Computed values

With DD-PBE0 on HSE06 geometries, we obtain for F on O's site next to Y on Hf's site in monoclinic HfO2 [P21/c] (charge +1, spin 1/2, on the O site with 3 Hf at a mean 2.08 Å, about C1 symmetry, nucleus: Hf with 7 O at 2.04 to 2.25 Å, 3.49 Å from the atom with the most spin) (remark: the isotropic part lacks core polarization) a ¹⁷⁷Hf Fermi contact hyperfine interaction of -4.32 MHz and a ¹⁷⁷Hf anisotropic hyperfine parameter b (A∥ = a + 2b) of -0.06 MHz.
With PBEsol on HSE06 geometries, we obtain for a pair made of carbon on the oxygen site and nitrogen on the oxygen site in HfZrO4 [Pc] (polar orthorhombic phase, Hf and Zr in alternate (001) planes, charge 0, spin 1/2, on the O site with 2 Hf and 2 Zr at a mean 2.19 Å and the O site with 2 Hf and 2 Zr at a mean 2.19 Å, about C1 symmetry, nucleus: Hf with 6 O at 2.07 to 2.22 Å and 1 C at 2.38 Å, 2.38 Å from the atom with the most spin) (remark: the isotropic part lacks core polarization) a ¹⁷⁷Hf Fermi contact hyperfine interaction of 61.2 MHz and a ¹⁷⁷Hf anisotropic hyperfine parameter b (A∥ = a + 2b) of 5.13 MHz.